PBEsol on HSE06 geometries gives gallium substituting for zirconium neighboring nitrogen substituting for oxygen in monoclinic ZrO$_{2}$ (charge +1, spin 1/2, on the O site with 3 Zr at a mean 2.09 Å, about C1 symmetry, nucleus: Zr with 7 O at 2.02 to 2.37 Å, 3.29 Å from the atom with the most spin) (remark: this charge is never the stable one; the isotropic part lacks core polarization) a b(⁹¹Zr) (axial hf coupling, A∥ = a + 2b) of -2.40 MHz.
PBEsol on HSE06 geometries gives fluorine substituting for oxygen neighboring tungsten substituting for hafnium in HfZrO$_{4}$ (space group Pc, #7) (polar orthorhombic phase, Hf and Zr in alternate (001) planes, charge -1, spin 1, on the O site with 2 Hf and 1 Zr at a mean 2.11 Å, about C1 symmetry, nucleus: Zr with 7 O at 2.04 to 2.28 Å, 3.39 Å from the atom with the most spin) (remark: hardly checked against measurements for such a metal; the isotropic part lacks core polarization) a b(⁹¹Zr) (axial hf coupling, A∥ = a + 2b) of 0.59 MHz.